DFT results

Within PBE0, CuPSSi (R3m) (in the unit cell of CuSiAsS) is found to have a calculated smallest direct gap of 2.009 eV and a median energy of the optical transitions of 5.957 eV.
MgCdS2 (P-4m2) (on the lattice of MgCdSe2) was studied in DD-RSH-CAM, where its calculated smallest direct gap equals 3.355 eV.
Within DFT-HSE06, CuInS₃Sn (Ama2) is found to have a calculated smallest direct gap of 1.598 eV.
I₅LiNa₄ (R3̄m) (+2% equibiaxial strain in (112̄0), other strain components zero) was studied in DFT-HSE06, where its calculated smallest direct gap equals 4.559 eV, its energy relative to the unstrained cell equals 2.959 meV/atom and its mean in-plane stress, positive in tension equals 0.702 GPa.
BGaN₂ (P3m1) was studied in DFT-HSE06, where its calculated smallest direct gap equals 4.785 eV and its hole mass (harmonic mean over directions) equals 0.691 m_e.
Pt₂SSe₅Zr (P3m1) was studied in MN12-SX, where its calculated smallest direct gap equals 1.478 eV.
Within DFT (LDA), C₁₆H₁₀HgN₄O₂ (P1̄) (under 3 GPa) is found to have a calculated smallest direct gap of 1.490 eV.
AcLi₂NaP₂ (P3̄m1) was studied in DFT-r2SCAN, where its calculated smallest direct gap equals 1.546 eV.